Computed values

crystal, symmetry, case, lab value, method, remark, result
tetragonal CaWO4, -, sheared by +0.75% between the [001] and [110] axes, -, r2SCAN, doubtful: the cell may not be fully relaxed, theoretical bandgap energy 4.60 eV
NiAs-type BaO, P63/mmc, -, "BaO (rock salt, Fm-3m): shear modulus = 36.7 GPa (280 K, adiabatic, Hill average of single-crystal constants, ultrasonic pulse)", r2SCAN, -, polycrystalline shear modulus in the Voigt-Reuss-Hill approximation 29.89 GPa; Hill-averaged Young's modulus 79.16 GPa; C11 114.8 GPa; C12 65.94 GPa; C13 35.98 GPa
HfZrCu2, P4mm, -, -, TASK, -, theoretical bandgap energy 0.00 eV
Nb5VC6, P-3m1, -, -, PET-OMat-S (machine-learned potential), -, frequency of the lowest Γ-point optical mode (negative values denote imaginary frequencies) 91.38 cm^-1
Mg5ZnS2Se2Te2, P1, -, -, PBEsol, -, static dielectric constant κ 8.1
LaTi2TaO8, I-4m2, -, -, PET-OMat-S+D3(BJ) (machine-learned potential), -, polycrystalline shear modulus in the Voigt-Reuss-Hill approximation 51.48 GPa; Hill-averaged Young's modulus 140.9 GPa; C11 315.0 GPa; C12 77.64 GPa; C13 116.9 GPa; C33 367.7 GPa
Nb2FePtSn2, I-42d, -, -, PBEsol, without LO-TO splitting, highest-frequency Γ mode without LO–TO splitting 275 cm^-1
CoNi4, Immm, -, -, SCAN, -, density of states N(E) averaged over approximately E_F ± 0.2 eV 1.017 states/eV per atom; spin polarization near the Fermi level -72.60 %; highest spin magnetic moment among all atomic sites 1.966 μ_B
BaRa3F8, Pm-3m, -, -, SCAN, doubtful: it includes the strain energy of another functional's geometry, E_form -4.13 eV per atom
AlN, F-43m, -1% [110] uniaxial strain, "unstrained AlN (wurtzite, P63mc): density = 3.3 g/cm³ (298 K)", r2SCAN, -, calculated density 3.281 g cm⁻³; nearest-neighbor distance averaged over all atoms 1.886 Å; shortest center-to-vertex distance in the N coordination polyhedron 1.886 Å; first-shell N bond distance (max.) 1.891 Å; average transverse strain 0.225 %
FrCs3I4, Cmmm, -, -, r2SCAN, -, frequency of the lowest Γ-point optical mode (negative values denote imaginary frequencies) 17.97 cm^-1; average ε_∞ 2.639; long-wavelength refractive index n_∞ averaged over polarisation directions 1.624
AuIrO2, P63/mmc, -, -, HSE12s, -, theoretical bandgap energy 2.30 eV